DFT results

Within PBEsol+DMFT, an indium substitutional on germanium (In(Ge)) in Mn₆Ge₂P [P6̄2m] (1 in every 6 substituted) is found to have a max. long-lived d moment (PM state) of 2.723 μB and a highest instantaneous on-site magnetic moment of the d electrons of 3.080 μB.
HfCoAl intermetallic [P31m] was studied in r²SCAN, where its density of states within about 0.4 eV of the Fermi energy equals 0.650 states/eV per atom.